Computed values

r²SCAN+rVV10 run on H2MnPO5 (space group C2/c) (remark: not the ground state) finished: largest local magnetic moment (spin contribution) = 3.439 μ_B
HSEsol run on Mg2Cd5STe6 (space group Cm), neutral S interstitial, 28-atom cell finished: calculated largest energy gap near the Fermi level = 1.937 eV, calculated energy separation between the highest filled and lowest empty states = 1.937 eV
HSE run on silyl rubidium (RbSiH3) (space group P21/m), neutral V_H (site 1 of 2), supercell of 30 atoms finished: calculated largest energy gap near the Fermi level = 1.924 eV, calculated energy separation between the highest filled and lowest empty states = 1.924 eV, net spin magnetic moment per cell = 1 μ_B, largest local magnetic moment (spin contribution) = 0.080 μ_B
r²SCAN run on Mo7Ta (space group P4/mmm), neutral C_i, supercell of 32 atoms finished: electronic DOS in a window of about ±0.4 eV centered on the Fermi energy = 0.549 states/eV per atom